First-principles data

ThPt [Cmcm]
functional: PBEsol + SOC
Drude plasma frequency: 4.6 eV
RMS Fermi speed: 0.55 ×10⁶ m/s
ω_log: 8.0 meV
root-mean-square phonon energy ħω_2 weighted by electron–phonon coupling: 9.6 meV
EPC constant λ × second moment of the phonon energy ⟨ω²⟩: 33 meV²
phonon energy at which the cumulative electron-phonon coupling λ(ω) reaches half its total: 8.7 meV

ScCuSi [Pnma]
functional: DFT-r2SCAN
ρa(300 K): 87 uOhm cm
ρb(300 K): 41 uOhm cm
c-axis resistivity at 300 K: 40 uOhm cm